At the HSE06 level, the chlorine–hydrogen complex (Cl_O–Hᵢ) in monoclinic ZrO₂ (charge +1, spin 1/2, on the O site with 3 Zr at a mean 2.09 Å, about C1 symmetry, nucleus: Zr with 7 O at 2.05 to 2.29 Å, 3.17 Å from the atom with the most spin) (remark: hardly checked against measurements for such a metal; this charge is never the stable one; much of the isotropic part may be the PAW potential's error; the isotropic part is numerically unsure by about 3 MHz; the orbital term is left out, and may be large; the isotropic part lacks core polarization) shows a ⁹¹Zr isotropic hyperfine coupling constant of 22.9 MHz.
At the r2SCAN on HSE06 geometries level, the aluminum–zirconium complex (Al_Hf–Zr_Hf) in monoclinic HfO₂ (space group P2₁/c, monoclinic) (charge 0, spin 1/2, about C1 symmetry, nucleus: Zr with 7 O at 2.05 to 2.42 Å, part of the defect, 4.75 Å from the atom with the most spin) (remark: a lower, rearranged state exists; the isotropic part is numerically unsure by about 3 MHz; the isotropic part lacks core polarization; in a test radical the isotropic part was over 25% off the all-electron value) shows a ⁹¹Zr isotropic hyperfine coupling constant of 0.16 MHz.